Computed values

formula	symmetry	case	measured	method	remark	result
antiperovskite Y3TlC	Pm-3m	neutral C vacancy, 40-atom cell, from the pure elements	-	PBEsol	-	formation energy 1.33 eV
SnSi2Ge3	P3m1	-	-	MACE-MPA-0 (machine-learned potential)	-	lowest optical phonon at the zone centre (negative if imaginary) 55.92 cm⁻¹
Si4GeC2Sn	Pm	-	-	GFN1-xTB (tight binding)	doubtful: it relaxed to a cell whose proportions differ from the given one's by over 8%	volume 16.5 Å³/atom
InAlSbAs(11-20)	P3m1	19.7 Å film	-	PBE	-	electron affinity 4.37 eV
Sb4SeTe5	P2/m	two-dimensional crystal, 1 layer	-	PBE+D3(BJ)	doubtful	hole mass (harmonic mean over directions) 0.527 m_e
ZrMoIr2Si2(1 0 0)	Pmn21	5.7 Å film	-	r2SCAN	-	calculated band gap 0.00 eV
Ta2O5 (tantala)	Cmmm	(0 1 0) face, 19.7 Å film	Ta2O5 (phase not stated): electron affinity = 3.2 eV	RPBE	-	electron affinity 4.39 eV
NaLaO2 (sodium lanthanum oxide)	R-3m	(11-20) face, 5.5 Å film	-	PBE+D3	-	ionization energy 3.05 eV